{"compound": "lanthanum tin selenide (La2SnSe5)", "space_group": "Pbam, orthorhombic", "method": "MACE-MPA-0 (machine-learned potential)", "E_f [eV atom⁻¹]": -1.44}
{"compound": "niobium selenide (Nb5Se4)", "space_group": "I4/m, tetragonal", "method": "SG4", "remark": "doubtful: it includes the strain energy of another functional's geometry", "E_f [eV atom⁻¹]": -0.78}
{"compound": "Mg4Sn3", "space_group": "Immm", "method": "DFT-HSE06", "remark": "doubtful: it includes the strain energy of another functional's geometry", "E_f [eV atom⁻¹]": -0.10}
{"compound": "scandium nickel gallium germanide (Sc3NiGa3Ge2)", "space_group": "P-62m, hexagonal", "method": "DFT (LDA)", "remark": "doubtful: it includes the strain energy of another functional's geometry", "E_f [eV atom⁻¹]": -0.75}
{"compound": "Pt-Cu compound Pt2Cu", "space_group": "Pnma, orthorhombic", "method": "PET-OMAD-S (machine-learned potential)", "E_f [eV atom⁻¹]": -0.11}
{"compound": "Mo-Rh-Ni compound Mo2RhNi", "space_group": "I4/mmm, tetragonal", "method": "DFT (LDA)", "remark": "doubtful: it includes the strain energy of another functional's geometry", "E_f [eV atom⁻¹]": -0.08}
{"compound": "lanthanum palladium platinum silicide (La2PdPtSi2)", "space_group": "Pc, monoclinic", "method": "MACE-MPA-0 (machine-learned potential)", "E_f [eV atom⁻¹]": -1.05}
{"compound": "Sc4Mo4B3C3", "space_group": "P-1, triclinic", "method": "DFT-r2SCAN", "E_f [eV atom⁻¹]": -0.42}
{"compound": "La-Ir-Sn compound La6IrSn2", "space_group": "P-62m, hexagonal", "method": "DFT-PBEsol", "E_f [eV atom⁻¹]": -0.61}
{"compound": "Cd2Hg3S3Se2", "space_group": "Imm2, orthorhombic", "method": "r2SCAN+D3(BJ)-ATM", "E_f [eV atom⁻¹]": -0.47}
{"compound": "AgZn2GaS2Se2", "space_group": "Cm, monoclinic", "method": "PBEsol+D3", "remark": "doubtful: it includes the strain energy of another functional's geometry", "E_f [eV atom⁻¹]": -0.60}
{"compound": "strontium calcium oxide (SrCa5O6)", "space_group": "C2/m, monoclinic", "method": "DFT-PBEsol", "E_f [eV atom⁻¹]": -3.01}
{"compound": "rubidium tin indium chloride (RbSnInCl6)", "space_group": "P312, trigonal", "method": "MS1", "remark": "doubtful: it includes the strain energy of another functional's geometry", "E_f [eV atom⁻¹]": -1.33}
{"compound": "palladium silver boride (Pd6Ag2B)", "space_group": "Fm-3m, cubic", "method": "DFT-r2SCAN", "E_f [eV atom⁻¹]": -0.20}
{"compound": "barium zinc bismuth antimonide (Ba4Zn2Bi3Sb)", "space_group": "Cm, monoclinic", "method": "DFT-r2SCAN", "E_f [eV atom⁻¹]": -0.92}
{"compound": "strontium zinc cadmium oxide (Sr4ZnCdO6)", "space_group": "C2/m, monoclinic", "method": "AM05", "remark": "doubtful: it includes the strain energy of another functional's geometry", "E_f [eV atom⁻¹]": -2.11}
{"compound": "cesium lead indium bromide (CsPbInBr6)", "space_group": "P312, trigonal", "method": "DFT-r2SCAN", "E_f [eV atom⁻¹]": -1.40}
{"compound": "In2Ga4Te5Se", "space_group": "Cm, monoclinic", "method": "DFT (LDA)", "remark": "doubtful: it includes the strain energy of another functional's geometry", "E_f [eV atom⁻¹]": -0.32}
{"compound": "Sc-Pt-Ag-Zn compound Sc4Pt2AgZn", "space_group": "R-3m, rhombohedral", "method": "AM05", "remark": "doubtful: it includes the strain energy of another functional's geometry", "E_f [eV atom⁻¹]": -0.78}
{"compound": "magnesium zinc scandium selenide (MgZnSc4Se8)", "space_group": "F-43m, cubic", "method": "DFT-PBEsol", "E_f [eV atom⁻¹]": -1.48}
{"compound": "scandium zinc carbide (Sc3ZnC)", "space_group": "Cmcm, orthorhombic", "method": "DFT-HSE06", "E_f [eV atom⁻¹]": -0.47}
{"compound": "RhPS", "space_group": "P2_13, cubic", "method": "WC", "remark": "doubtful: it includes the strain energy of another functional's geometry", "E_f [eV atom⁻¹]": -0.82}
{"compound": "calcium lanthanum platinum silicide (CaLaPtSi)", "space_group": "Pm, monoclinic", "method": "DFT-PBEsol", "E_f [eV atom⁻¹]": -0.83}
{"compound": "TiNb3C2P2", "space_group": "P3m1, trigonal", "method": "r2SCAN+SOC", "remark": "doubtful: it includes the strain energy of another functional's geometry", "E_f [eV atom⁻¹]": -1.01}